First-principles data

According to LDA, a substitutional Fe impurity at the Pt site in rhombohedral NiPt [R-3m, rhombohedral] (sublattice concentration 1/16) has a lattice constant a of 2.654 Å, a lattice constant c of 12.40 Å, a mean distance from the doped site to its 12 nearest neighbours of 2.564 Å and a change in volume per atom of -1.025 %.